Calculated properties

According to r2SCAN+rVV10//rev-vdW-DF2, HCOO adsorbed on Mo(110) precovered with 4.5 N(CH3)2 per nm² (1.12 nm² cell) (remark: the same calculation in rev-vdW-DF2 missed its lab check on clean surfaces; the layer rearranges into a higher form than its reference, and a lower one may exist; an adsorbed state may be short-lived) has a formation energy (against H2O(g), CH4(g) and H2(g)) of 0.50 eV and a change in adsorption energy from the clean surface (positive if weaker) of 0.60 eV. According to RPBE, VSi2 [P6222, #180] (C40 structure, in tension along [10-10], other stresses relaxed) (remark: not checked against measurements) has an engineering tensile strain at the peak stress of 15 %. According to r2SCAN+rVV10, a surface Hf atom (bonded to 5 F and 2 O, and to Cl of the adsorbate; 1.1 Å below the adsorbate-free surface's top heavy atom) beside intact adsorbed AlCl3 on fluorinated monoclinic HfO2(-111), with 18.3 F per nm² (coverage 0.76 per nm²) (remark: the surface is metastable, as it has a lower form; a bond of the surface opens) has a shortest bond length Hf-F of 2.02 Å, a longest bond length Hf-F of 2.25 Å, a bond length Hf-O of 2.27 Å and a bond length Hf-Cl (to the adsorbate) of 2.59 Å. According to HSE06 on r2SCAN geometries, an In atom (bonded to 6 O; 3.80 Å from the defect) at an O vacancy (charge +2; the missing O was bonded to 3 In; nearest metals In at 2.1 Å, In at 2.5 Å, In at 2.8 Å, Zn at 3.0 Å and Zn at 3.3 Å) in amorphous indium-zinc oxide (2:1 In:Zn) (remark: such values missed their lab check, which had only other elements; a learned potential made the glass; includes a lasting rearrangement of the glass; the sign means little, as η is near 1) has a quadrupole coupling C_Q of ¹¹⁵In of -183 MHz. At the B2GP-PLYP-D3(BJ)//ωB97X-D3(BJ) level, gaseous TiCl3(hfac) (name: trichloro(hexafluoroacetylacetonato)titanium) (remark: not checked against measurements) shows a vertical ionization energy of 10.68 eV, an adiabatic ionization energy of 10.01 eV, a vertical electron affinity of 2.25 eV, an adiabatic electron affinity of 2.85 eV and an anion vertical detachment energy of 3.38 eV. According to r2SCAN on HSE06 geometries, the complex formed by a Cl dopant on an O site and a La dopant on a Zr site in m-ZrO2 (charge +1, spin 1/2, on the O site with 3 Zr at a mean 2.09 Å, about C1 symmetry, nucleus: Cl with 2 O at 2.35 to 2.68 Å, 3 Zr at 2.49 to 2.97 Å and 1 La at 2.84 Å, part of the defect, 2.35 Å from the atom with the most spin) (remark: this charge is never the stable one; the sign means little, as η is near 1) has a quadrupole coupling eQVzz/h of ³⁵Cl of -20.5 MHz. At the r2SCAN with HSE06 band edges + a hydrogenic model with r2SCAN's band mass level, an Al dopant on a Zn site in ordered Mg0.5Zn0.5O [Pmc21, #26] (an ordered alloy) (remark: the host's gap may be too narrow; this method missed its lab check) shows a transition level above valence band (+1/0) of 3.78 eV and a transition level below conduction band (+1/0) of 0.08 eV. According to r2SCAN+rVV10, one Ar atom in a-Sc2O3 (at one cell's lowest site, centred 2.34 Å from the nearest atom of the undisturbed glass, closest contact Ar to Sc 2.56 Å) (remark: not checked against measurements; a learned potential made the glass) has a solution energy (from the free gas, negative if bound) of 1.51 eV and a zero-point correction to the solution energy of 0.04 eV. According to HSE06, an O atom (bonded to 2 Ge at 1.73 to 1.75 Å with an angle of 129°; 2.7 Å from the defect's centre; 4.0 Å into the amorphous GeO2 from the interface) at an O vacancy (charge 0; 1.5 Å into the amorphous GeO2 from the interface) in a stack of GeO2 on Ge(001) (remark: one small model of the interface) has an intrinsic-atomic-orbital (IAO) charge of O (ground state) of -0.82 e. According to transition-state theory with Eckart tunneling on ωB97M-V//ωB97X-D3(BJ), the gas-phase reaction TaH2(CH3O)3 + H2 → TaH3(CH3O)2 + CH3OH (remark: this method missed its lab check on rates) has a log10 of the reaction probability per collision (100 °C, high-pressure limit) of -19.6, a log10 of the reaction probability per collision (200 °C, high-pressure limit) of -16.3, a log10 of the reaction probability per collision (300 °C, high-pressure limit) of -14.1 and a log10 of the reaction probability per collision (400 °C, high-pressure limit) of -12.5. At the transition-state theory with Eckart tunneling on PBE0-D3(BJ)//ωB97X-D3(BJ) level, the gas-phase reaction SiBr2(NH2)2 + NH3 → SiBr(NH2)3 + HBr (remark: the same calculation in ωB97M-V missed its lab check on rates; a lower saddle may exist) shows a log10 of the rate constant in cm³ molecule⁻¹ s⁻¹ (100 °C, high-pressure limit) of -13.9, a log10 of the rate constant in cm³ molecule⁻¹ s⁻¹ (200 °C, high-pressure limit) of -13.4, a log10 of the rate constant in cm³ molecule⁻¹ s⁻¹ (300 °C, high-pressure limit) of -13.4 and a log10 of the rate constant in cm³ molecule⁻¹ s⁻¹ (400 °C, high-pressure limit) of -13.5. At the LAK ΔSCF on r2SCAN geometries level, a Ga atom (neighbours O at 1.80, 1.86, 1.87 and 1.89 Å; nearest metal Ga at 3.02 Å) in amorphous gallium-zinc oxide (2:1 Ga:Zn) (defect-free, quenched sample 6) (remark: not checked against measurements; a learned potential made the glass) shows a core-level Ga 2p binding-energy shift (relative to its element's mean in the defect-free film) of 0.08 eV. At the r2SCAN-D4//ωB97X-D3(BJ) level, the gas-phase protolysis WCl6 + CH3C(O)OH → W(CH3C(O)O)Cl5 + HCl (remark: the same calculation in ωB97M-V missed its lab check on transition metals' reaction enthalpies) shows a reaction enthalpy at 298 K of 2.7 kJ/mol. According to HSE06-D3(BJ)//r2SCAN+rVV10, the etch step NF3(g) → F (on 2 Zn) + NF2 (on 1 O) (NF3 breaking its N-F bond) on clean a-InGaZnO4 surface (1.16 nm² cell) (remark: not checked against measurements; one patch of a glass that a learned potential made) has an adsorption energy before reaction (negative if bound) of -0.37 eV and a reaction energy (from the separated reactants to the product) of -1.92 eV. According to PBEsol ΔSCF on r2SCAN+rVV10 geometries, a C atom (in C3H7AlO; bonded to H, O and 2 C) of the adsorbed product of the step O-H* + O-AlMe(OiPr)* → (O)2Al(OiPr)* + CH4 (earlier: AlMe2(OiPr) monomer binds at O-H and loses Me as CH4) on amorphous Ta2O5 surface at a coverage of 4.7 OH per nm² (coverage 0.79 per nm²) (remark: not checked against measurements; one small patch, and a learned potential made the glass; the surface is metastable, as it has a lower form; the product may have lower forms) has a core-level C 1s binding-energy shift (relative to C bonded to H, O and 2 C in gaseous AlMe2(OiPr)) of -0.81 eV. According to r2SCAN+rVV10, the reaction O-H* + Ge(OMe)4 → O-Ge(OMe)3* + MeOH (first ligand exchange) on low-cristobalite SiO2(101) carrying 4.9 single (Q³) SiOH groups per 100 Å² (1.63 nm² cell) (remark: charges from the smooth valence density) has a Bader charge of the reacting H atom at the transition state of 0.65 e and a Bader charge of the reacting Ge atom at the transition state of 2.46 e. At the r2SCAN level, an O atom (neighbours In at 2.11 Å (which has 5 O), In at 2.12 Å (6 O), In at 2.13 Å (4 O); 2.41 Å from the defect) at an O vacancy (charge +2; the missing O was bonded to 4 In; nearest metals In at 2.4 Å, In at 2.4 Å, In at 2.6 Å, In at 2.7 Å and In at 3.6 Å) in amorphous indium-zinc oxide (5:1 In:Zn) (remark: not checked against measurements; a learned potential made the glass; without the cell's charged background, about 0.2 eV higher per unit of positive charge; with the core hole its sign may differ) shows an initial-state O 1s binding-energy shift (relative to its element's mean in the defect-free film) of 0.30 eV and an initial-state O 1s binding-energy shift (relative to the same atom without the defect) of 0.67 eV. According to binary-encounter-Bethe (BEB) theory on Hartree-Fock orbitals with an ωB97M-V threshold, gaseous SrBr (name: strontium monobromide) (remark: this method missed its lab check) has a peak total electron-impact ionization cross section of 10.3 Å². At the HSE06 level, the complex formed by a Ge dopant on an Al site and a Zn dopant on an Al site in AlN (in its lowest form at each charge) (remark: the pair may not be bound; not checked against measurements) shows a transition level above valence band (0/-2) of 5.19 eV, a pressure coefficient of the transition level's height above the valence band (0/-2) of 29 meV/GPa and a pressure coefficient of the transition level's depth below the conduction band (0/-2) of 14 meV/GPa. At the PBEsol on HSE06 geometries level, a Cu dopant on an Y site in cubic Y2O3 [Ia-3, #206] (charge -1, spin 1/2, on the Y site with 6 O at a mean 2.28 Å, about C1 symmetry, nucleus: O with 1 Cu at 2.05 Å and 3 Y at 2.24 to 2.33 Å, 2.05 Å from the atom with the most spin) shows an isotropic ¹⁷O hyperfine coupling a of -17.8 MHz, an axial ¹⁷O hyperfine coupling b (A∥ = a + 2b) of -10.5 MHz, a quadrupole coupling eQVzz/h of ¹⁷O of -3.62 MHz and a net spin on the atom (in its Voronoi cell) of 0.066 electrons. At the r2SCAN level, an interstitial Sc in organosilicate glass (SiCOH) with a methyl-to-Si ratio of 1 (charge +2, Fermi level at mid-gap, mean over cells' lowest sites) (remark: not checked against measurements; the glass is a bond-switching model) shows a solution energy (against bulk Sc) of 1.15 eV and a solution energy (against a free Sc atom) of -2.86 eV. According to RPBE//rev-vdW-DF2, Me-amd/RuAl(110) (Al/Ru-terminated) (1.77 nm² cell, Me-amd: N,N'-dimethylacetamidinate) (remark: not checked against measurements; a forced packing, past saturation) has a mean formation energy per adsorbate (3.9 per nm², against CH4(g), NH3(g) and H2(g)) of 6.14 eV. According to optB88-vdW//rev-vdW-DF2, SiH2F2 on Si-terminated Mo5Si3(110) (remark: the same calculation in rev-vdW-DF2 missed its lab check) has an adsorption energy (negative if bound) of -1.09 eV and a formation energy (against HF(g), SiH4(g) and H2(g)) of -3.68 eV. At the ωB97M-V/SMD//B3LYP-D4 level, the first transition state in the aqueous cleavage of the Si-H bond of SiH2(GeH3)-H (a cluster model of SiGe) by F⁻ with NH4⁺ (3 further explicit waters, etchant at 1 mol/L, its parts already together, associative path; at this point: Si-F forms) shows a Si-H Wiberg bond order (bond to the leaving group) of 0.94, an intrinsic atomic orbital charge on the central Si of 0.51 e, an intrinsic atomic orbital charge on the leaving H of -0.15 e and a Si-F Wiberg bond order (forming bond) of 0.14.